Computed values

indium gallium arsenide In$_2$GaAs$_3$ (space group P2$_1$)
functional: HSE06 hybrid DFT
theoretical widest gap in the density of states around E$_F$: 0.600 eV
theoretical energy of the lowest unoccupied state relative to the highest occupied state: 0.600 eV

MgC$_2$ (magnesium acetylide) (space group P4$_2$/mnm), Ru$_\text{Mg}$, 6.25% Ru doping
functional: HSE06 hybrid DFT
theoretical widest gap in the density of states around E$_F$: 2.893 eV
theoretical energy of the lowest unoccupied state relative to the highest occupied state: 2.893 eV